* the reaction Sc(Me-amd)3(g) + 3 Al(C2H5)3(g) → Al3Sc(s) + 3 CH3CHNCH3(g) + 9 C2H4(g) + 3 HCN(g) + 6 H2(g), Me-amd: N,N'-dimethylacetamidinate: r2SCAN+rVV10//rev-vdW-DF2 (remark: this method missed its lab check, putting depositions too far uphill) reaction free energy with each gas at 1 bar (400 °C) 0.30 eV
* reaction 1/2 [RuF5]2(g) + 5/2 N2H4(g) → Ru(s) + 5/2 NHNH(g) + 5 HF(g): optB88-vdW//rev-vdW-DF2 (remark: this method missed its lab check, putting depositions too far uphill) reaction free energy with each gas at 1 bar (200 °C) -3.30 eV, reaction free energy with each gas at 1 bar (300 °C) -3.94 eV, reaction free energy with each gas at 1 bar (400 °C) -4.58 eV